Calculated properties

crystal; case; method; remark; result
one monolayer of Ge2SSe in the SnS structure type, oriented with Ge,S above and Ge,Se below; uniform switching path, fixed lattice constants; DFT-PBEsol; not checked against measurements; E_barrier (polarization switching) 60.71 meV per 4-atom cell
amorphous oxide of Ga and Zn in the atomic ratio 1:5; "Zn atom (bonded to 4 O; 2.58 Å from the defect) at interstitial H (charge +1; as a hydroxyl; nearest metals Zn at 2.4 Å, Zn at 2.5 Å, Zn at 2.6 Å, Zn at 2.6 Å and Ga at 2.8 Å)"; DFT-r2SCAN; "not checked against measurements; a learned potential made the glass; without the cell's charged background, about 0.2 eV higher per unit of positive charge; with the core hole its sign may differ"; "initial-state Zn 1s core-level shift (CLS) from the mean Zn binding energy in the defect-free film -0.07 eV; Zn 1s binding energy shift in the initial-state approximation, relative to the same atom without the defect 0.46 eV"
OH- and H-passivated Si(100)-2×1 (one of each per dimer, OH lining one side of the row and H the other); "surface O atom (bonded to H and Si, and to Nb of the adsorbate; donating an H bond to O; 0.1 Å below the adsorbate-free surface's top heavy atom) beside intact adsorbed NbCl5, at a coverage of 0.85/nm²"; HSE06 ΔSCF on r2SCAN+rVV10 geometries; "its lab check passed, but had no case like this; the surface is metastable, as it has a lower form"; O 1s binding energy (referenced to the vacuum level of the adsorbate-free surface, calibrated to one measured line) 537.14 eV
OSG (SiCOH) with one methyl group per three Si atoms (modeled as Si30C10O55H30); reaction Si-O + H2S → Si-SH + H-O of one molecule with one Si-O bond, one representative site, d(Si–O) = 1.6 Å, ∠Si–O–Si = 145°, attacked Si bound to 4 O, leaving O to 2 Si; r2SCAN on r2SCAN+rVV10 geometries; "not checked against measurements; the glass is a bond-switching model"; energy of the molecular precursor state relative to the gas-phase molecule plus the empty glass -0.08 eV
Ca+Si co-substituted Al0.67Sc0.33N in the zinc blende structure (cation site fractions: Ca 8.33%, Si 8.33%); zero external stress, random alloy modelled by one Al24Sc16Si4Ca4N48 SQS; HSE06 on r2SCAN+rVV10 geometries; not checked against measurements; energy above the wurtzite phase 91.3 meV per formula unit
the reaction vtms* → Si(CH3)2(CHCH2)* + CH3* on Al/Cu-terminated θ-CuAl2(101); vtms: vinyltrimethylsilane, SiC5H12; RPBE//rev-vdW-DF2; -; apparent activation barrier, referenced to the gas-phase reactant 1.82 eV
β-Si3N4(0001) with 6.0 NH2 and 6.0 NH per nm²; etch step (*N)2(*NH)Si(OH) + HF(g) + H2O(g) → (*N)2SiF(OH)···*NH2 + H2O(g) (HF adding across the Si-N back bond (to *NH), with H2O as the proton's relay), 1.50 nm² cell; HSE06-D3(BJ)//r2SCAN+rVV10; r2SCAN+rVV10 missed its lab check on barriers; ETS (relative to separated reactants) 0.13 eV
(2×1)-O phase on Mo(110), with half a monolayer of O in threefold hollow sites; one impact of a neutral 50 eV Ar atom, θi = 0°, b = 0.72 Å from O at +1.1 Å and 0.97 Å from Mo at −0.1 Å relative to the top, T_slab = 0 K, at max force on the projectile; RPBE on r2SCAN geometries; "not checked against measurements; one trajectory, not a mean"; potential energy V (zero for the slab at rest with the projectile far away) 33.15 eV
complex of MoH(CH2CHCH2)3 with AlH2(CH2CHCH2) formed when Mo(CH2CHCH2)4 and AlH3 exchange ligands in the gas phase; singlet spin state; r2SCAN-D4//ωB97X-D3(BJ); not checked against measurements; 298 K enthalpy referenced to the isolated reactants -144.8 kJ/mol
CH3OH on acac-precovered Ir(111) (3.1 acac/nm²); 1.61 nm² cell, acac: acetylacetonate; rev-vdW-DF2; "this method missed its lab check on clean surfaces; the layer has a lower arrangement that the search missed; the search may have missed a lower arrangement of the layer"; energy of adsorption (negative = exothermic) -0.44 eV
CH3CH2CH2N(CH3)CH3 adsorbed on Al-terminated Ni2Al3(10-11); -; rev-vdW-DF2; this method missed its lab check on binding energies; "adsorption free energy in the harmonic approximation at 200 °C and 10 Pa 0.24 eV; adsorption free energy in the harmonic approximation at 300 °C and 10 Pa 0.51 eV; adsorption free energy in the harmonic approximation at 400 °C and 10 Pa 0.77 eV"
Q³ α-cristobalite SiO2(101) surface (4.9 SiOH nm⁻²); band of the antisymmetric C-H stretch of CH3 bonded to Si (6 modes per cell) at the reacting site before the step O-SiMe3* + MoO2Cl2 → O-MoO2Cl* + SiMe3Cl (earlier: SiMe3(NMe2) binds at O-H and loses NMe2 as HNMe2), cell area 1.6 nm²; r2SCAN+rVV10; such values missed their lab check in r2SCAN+rVV10; "harmonic band position averaged over modes with intensities as weights 3094 1/cm; anharmonic frequency (Morse estimate) 2968 1/cm; harmonic frequency with H replaced by D 2288 1/cm"